First-principles data

- Co at the Σ17 (410) symmetric tilt grain boundary ([001] tilt axis) in fcc Cu, most compressed Cu substitutional site, solute coverage 1/0.79 nm⁻²: DFT-r2SCAN (remark: this method missed its lab check) segregation energy from a substitutional site in bulk Cu (negative if bound) 0.10 eV